## Ce7Y2Pt2Pa2O24 (space group Immm)
r2SCAN+U results
density: 8.11 g/cm³
energy above competing phases: 36 meV/atom

## Th8Tc15Si16 (space group P-4m2), no spin
r²SCAN results
density: 8.87 g/cm³
cohesive energy: 6.21 eV/atom
states at Fermi level: 0.784 per eV per atom

## lithium sulfate (Li2SO4) (space group Fd-3m)
r²SCAN results
density: 2.97 g/cm³
energy above competing phases: 97 meV/atom
cohesive energy: 4.44 eV/atom
expt.: Li2SO4 (P21/c): density = 2221 kg/m³, or 2.221 g/cm³

## KIr4Al3Ge (space group P4/nmm)
r2SCAN+rVV10 results
density: 10.58 g/cm³
energy above competing phases: 43 meV/atom
cohesive energy: 5.93 eV/atom
states at Fermi level: 0.25 per eV per atom

## KSbP2S6 (space group P21)
r²SCAN results
density: 2.69 g/cm³
energy above competing phases: -25 meV/atom
cohesive energy: 3.36 eV/atom

## YHf3N5 (space group Cmcm)
GGA-PBEsol results
density: 10.40 g/cm³
energy above competing phases: -19 meV/atom

## Ta4SiB4 (space group Immm)
r²SCAN results
density: 12.93 g/cm³
energy above competing phases: 171 meV/atom
cohesive energy: 7.43 eV/atom
states at Fermi level: 0.41 per eV per atom

## KCd26Se26I (space group F-43m)
HSEsol results
density: 5.51 g/cm³
energy above competing phases: 46 meV/atom

## Fe2GeAs (space group P2_1/c)
r²SCAN results
density: 7.80 g/cm³
energy above competing phases: 71 meV/atom
cohesive energy: 4.04 eV/atom
states at Fermi level: 0.38 per eV per atom

## mercury selenide (HgSe) (space group Pmma)
r2SCAN+rVV10 results
density: 7.84 g/cm³
energy above competing phases: 141 meV/atom
cohesive energy: 1.83 eV/atom
states at Fermi level: 0.03 per eV per atom
expt.: HgSe (F-43m): density = 8.25 g/cm³ (300 K), cohesive energy = 80 kcal/mol

## Rb2Mg5B4N8 (space group C2/c)
r²SCAN results
density: 2.46 g/cm³
energy above competing phases: 19 meV/atom
cohesive energy: 4.83 eV/atom

## FeAl (space group P4/mmm)
r²SCAN results
density: 5.44 g/cm³
energy above competing phases: 45 meV/atom
cohesive energy: 4.33 eV/atom
states at Fermi level: 0.50 per eV per atom
expt.: FeAl (Pm-3m): density = 5.6 g/cm³

## KAlTeSe (space group C2/c)
r2SCAN+rVV10 results
density: 3.61 g/cm³
cohesive energy: 3.56 eV/atom

## Fe7Al (space group I4/mmm)
r²SCAN results
density: 7.31 g/cm³
energy above competing phases: 5 meV/atom
cohesive energy: 4.63 eV/atom
states at Fermi level: 0.45 per eV per atom

## Ta3VP4 (space group Pmm2)
r²SCAN results
density: 9.83 g/cm³
energy above competing phases: 29 meV/atom
cohesive energy: 6.23 eV/atom
states at Fermi level: 0.06 per eV per atom

## CsGaPo2 (space group I4/mcm)
r²SCAN results
density: 6.35 g/cm³
energy above competing phases: 31 meV/atom
cohesive energy: 2.64 eV/atom